{"formula": "gas-phase protolysis Pt(MeCp)(CH3)3 + CH3SH → Pt(CH3S)(MeCp)(CH3)2 + CH4", "xc": "ωB97M-V//ωB97X-D3(BJ)", "Eckart-barrier tunneling enhancement factor at the highest saddle point at 100 °C": 3.2, "Eckart-barrier tunneling enhancement factor at the highest saddle point at 200 °C": 1.9, "Eckart-barrier tunneling enhancement factor at the highest saddle point at 300 °C": 1.5, "Eckart-barrier tunneling enhancement factor at the highest saddle point at 400 °C": 1.4}
{"formula": "Al2SiO5 in the amorphous state", "case": "reaction Si-O + H2 → Si-H + H-O of one molecule with one Si-O bond, at one 1.61 Å bond selected for low product energy, attacked Si coordinated by 4 O, leaving O by 1 Si and 1 Al, Si–O–Al angle 113°", "xc": "transition-state theory on r²SCAN+rVV10", "remark": "not checked against measurements; a learned potential made the glass; other bonds change too; the search is unsure in glasses with a metal; the highest of 2 saddles; no tunnelling or back reaction", "log10 of the reaction rate constant k in s⁻¹ at 400 °C, starting from the molecular precursor state beside the bond": -1.6, "decadic logarithm of the rate in s⁻¹, normalised per bond, with the dissolved molecules in equilibrium with 1 bar of gas at 400 °C": -6.0, "log10 of the reaction rate constant k in s⁻¹ at 900 °C, starting from the molecular precursor state beside the bond": 4.0, "decadic logarithm of the rate in s⁻¹, normalised per bond, with the dissolved molecules in equilibrium with 1 bar of gas at 900 °C": -0.6}